hexagonal gallium mononitride, arsenic substituting for nitrogen complexed with iron substituting for gallium, charge +1, spin 2, about C3v symmetry, nucleus: N with 1 Fe at 1.91 Å and 3 Ga at 1.95 to 1.98 Å, 1.91 Å from the atom with the most spin, mean of 3 alike | PBEsol on HSE06 geometries (remark: may be spin-contaminated; the sign means little, as η is near 1) | quadrupolar coupling constant CQ for nitrogen-14 0.57 MHz
three-Hf-backed O dangling-bond trap near the amorphous HfO₂/single-layer MoS₂ interface, 1.4 Å into the amorphous HfO2 from interface 2, total charge 0, reaction: O-H + H′2 → O-H′ + HH′ | HISS (remark: one path at one site in one model; more than one step, with one saddle converged; not checked against measurements) | forward energy barrier 1.11 eV | backward barrier 1.11 eV